SrRh2As2 (P4/nmm) | r²SCAN | calculated VBM–CBM gap: 0.0 eV